alpha-quartz SiO2 (P3221), Ga on Si's site next to S on O's site, charge +1
functional: r²SCAN
remark: such values missed their lab check
O 1s BE(defective) − BE(pristine), initial state only, single atom, higher-valued of 2 kinds of site at 4.0 Å from the defect centre: 1.21 eV
defect-induced change in the 2p binding energy of one silicon atom 4.2 Å from the center of the defect (initial-state model, relative to the perfect crystal): 1.38 eV
defect-induced change in the 1s binding energy of one oxygen atom 4.2 Å from the center of the defect (initial-state model, relative to the perfect crystal): 0.72 eV

monoclinic hafnium(IV) oxide (#14), interstitial silver, charge +1
functional: r²SCAN
remark: such values missed their lab check
defect-induced change in the 1s binding energy of one oxygen atom 3.2 Å from the center of the defect (initial-state model, relative to the perfect crystal): 0.19 eV
defect-induced change in the 1s binding energy of one oxygen atom 3.3 Å from the center of the defect (initial-state model, relative to the perfect crystal): 0.27 eV
defect-induced change in the 1s binding energy of one oxygen atom 4.4 Å from the center of the defect (initial-state model, relative to the perfect crystal): 0.38 eV

alpha-aluminum(III) oxide (#167), interstitial rhodium, charge +3
functional: r²SCAN
remark: such values missed their lab check
O 1s binding-energy shift from the defect-free crystal in the initial-state approximation (average of 3 atoms 1.6 Å from the defect center): 2.36 eV
O 1s binding-energy shift from the defect-free crystal in the initial-state approximation (average of 3 atoms 2.7 Å from the defect center): 2.01 eV
O 1s binding-energy shift from the defect-free crystal in the initial-state approximation (average of 3 atoms 2.8 Å from the defect center): 1.93 eV